Formula	Symmetry	Case	Method	Remark	Result
the reaction CH3CH2O* → CH3CHO* + H* on Ni(111)	-	-	rev-vdW-DF2	this method missed its lab check	activation barrier from the adsorbed reactant 0.86 eV
tetragonal TiSrO3	-	substitutional rhodium impurity at the titanium site (Rh_Ti), overall spin moment 1 μB when the defect charge is 0, 0 μB when it is -1	DFT (r2SCAN)	depends on the cell's size; may include a distortion of the host itself; this method missed its lab check	transition level above valence band (0/-1) 0.81 eV; transition level below conduction band (0/-1) 1.50 eV
amorphous In-Ga mixed oxide with a molar In-to-Ga ratio of 1:1	-	O atom (neighbours Ga at 1.84 Å (which has 4 O), Ga at 1.84 Å (4 O), In at 2.16 Å (6 O); 3.86 Å from the defect) at an O vacancy (charge 0; the missing O was bonded to 1 In and 2 Ga; nearest metals Ga at 1.4 Å, In at 1.9 Å, Ga at 2.2 Å, In at 3.6 Å and Ga at 3.7 Å)	DFT (r2SCAN)	not checked against measurements; a learned potential made the glass; with the core hole its sign may differ	initial-state O 1s binding-energy shift (relative to its element's mean in the defect-free film) 0.33 eV; initial-state O 1s binding-energy shift (relative to the same atom without the defect) 0.59 eV
gas-phase dissociation RhCp(CO)(thf)⁺ → RhCp(thf) + CO⁺	-	thf: tetrahydrofuran	ωB97M-V//ωB97X-D3(BJ)	not checked against measurements	dissociation energy at 0 K 10.20 eV
SF6 on the clean rutile SnO2(110) surface	-	adsorbed as the whole molecule, 0.78 per square nanometre	HSE06-D3//r2SCAN+rVV10	not checked against measurements; depends on the slab's thickness	adsorption energy (negative if bound) -0.45 eV
cubic Al4Sb3As	No. 215	substitutional germanium impurity at the aluminum site (Ge_Al), chemically ordered alloy	hybrid DFT (HSE06)	a lower state may be missing; a charge may not be stable; this method missed its lab check on levels	zero phonon line (hole capture at charge 0) 1.20 eV; relaxation energy (hole capture at charge 0) 0.16 eV; mean phonon energy (hole capture at charge 0) 26 meV; lower bound on the Huang Rhys factor (hole capture at charge 0) 6.1; classical barrier to nonradiative capture (hole capture at charge 0) 1.76 eV; emission peak if radiative (hole capture at charge 0) 1.05 eV
HI* dissociation into H* and I* on PF3-covered Rh(111) (PF3 coverage 3.0 nm⁻²)	-	A = 1.01 nm²	optB88-vdW//rev-vdW-DF2	the same calculation in rev-vdW-DF2 missed its lab check on clean surfaces' barriers; any barrier to entering the layer is left out; the saddle is mainly another motion than the bond's breaking	energy of the transition state relative to the gas-phase reactant -0.87 eV
SiI2 adsorbed on Si-terminated Mo3Si(110) precovered with 4.4 Cl per nm²	-	1.35 nm² cell	rev-vdW-DF2	this method missed its lab check on clean surfaces	adsorption energy (negative if bound) -2.90 eV
clean VN(100) surface	-	recoil ejection of V from the surface, PKA: V with 5 V–N bonds to the surface, depth from topmost atom: 0.33 Å, direction: outward normal, cell: 0.67 nm², temperature: 0 K	r2SCAN molecular dynamics	not checked against measurements; r2SCAN probably overstates the slab's magnetism; the free atom's calculated spin isn't the real one's	outward kinetic energy left to the V once it has escaped (estimated after a recoil of 8.125 eV) 0.06 eV; outward kinetic energy left to the V once it has escaped (estimated after a recoil of 11.53 eV) 3.60 eV
reaction Ti(CH3)2Cp2(g) + 18 SiH2Cl2(g) → TiSi2(s) + 16 SiCl2(g) + 12 CH4(g) + 4 HCl(g)	-	-	ωB97M-V with measured sublimation enthalpies and rev-vdW-DF2's formation energy of the solid	this method missed its lab check	reaction enthalpy at 298 K 13.66 eV
Ir(111), with a quarter layer of O in fcc hollows (2×2)	-	Al atom (bonded to C and 2 Cl, and to O of the surface) of intact adsorbed AlMeCl2, coverage 0.98 per nm²	PBEsol ΔSCF on r2SCAN+rVV10 geometries	its lab check passed, but had no case like this; its calibration, in a metal, may not carry over; at best metastable, as a reacted form is lower	core-level Al 2p3/2 binding energy (from the Fermi level, calibrated to one measured line) 73.28 eV
N vacancy with added F near the interface of Si3N4 on the polar faces of Al0.25Ga0.75N	-	in Al0.25Ga0.75N, 3.9 Å from the metal-polar Al0.25Ga0.75N(0001)/Si3N4 interface (no. 1)	DFT (r2SCAN)	one site in one model; not checked against measurements	binding energy (positive if bound) relative to interstitial F 6.0 Å into the Al0.25Ga0.75N (Fermi level at the VBM of Al0.25Ga0.75N) 6.22 eV; binding energy (positive if bound) relative to interstitial F 6.0 Å into the Al0.25Ga0.75N (Fermi level at mid-gap of Al0.25Ga0.75N) 3.47 eV; binding energy (positive if bound) relative to interstitial F 6.0 Å into the Al0.25Ga0.75N (Fermi level at the CBM of Al0.25Ga0.75N) 1.47 eV
HN(CH3)2 adsorbed on Pt(111)	-	-	RPBE//rev-vdW-DF2	the same calculation in rev-vdW-DF2 missed its lab check	adsorption energy (negative if bound) -0.48 eV; formation energy (against CH4(g), NH3(g) and H2(g)) 1.71 eV
β phase of the clean GaAs(001)-c(4×4) surface	-	reaction Sb(CH3)3(g) → Sb(CH3)2* + CH3* (dissociative adsorption) at the two atoms of one dimer (bare As and bare As), dimer at the centre of its block, simulation cell of 1.28 nm²	HSE06-D3(BJ)//r2SCAN+rVV10	not checked against measurements	adsorption energy before reaction (negative if bound) -0.75 eV; reaction energy (from the separated reactants to the product, at the best site found) -1.19 eV
zinc-blende InP	No. 216	substitutional chromium impurity at the indium site (Cr_In), lowest-energy configuration for each charge state	hybrid DFT (HSE06)	-	transition level above the valence band top at a hydrostatic volume change of -1.5% (+1/0) 0.230 eV; transition level above the valence band top at a hydrostatic volume change of +1.5% (+1/0) 0.224 eV; transition level above the valence band top at -2% biaxial strain in the (001) plane in the most favourable orientation (+1/0) 0.059 eV; transition level above the valence band top at +2% biaxial strain in the (001) plane in the most favourable orientation (+1/0) 0.036 eV; transition level above the valence band top at -1% strain under uniaxial stress along [110] in the most favourable orientation (+1/0) 0.165 eV; transition level above the valence band top at +1% strain under uniaxial stress along [110] in the most favourable orientation (+1/0) 0.150 eV
cubic BN	No. 216	substitutional vanadium impurity at the boron site, overall spin moment 0 μB when the defect charge is +2, 1 μB when it is +1	DFT (r2SCAN)	such energies were too low in their lab check	vertical emission energy if radiative (electron capture at charge +2) 4.39 eV; vertical photoionization energy (hole release from charge +2) 0.61 eV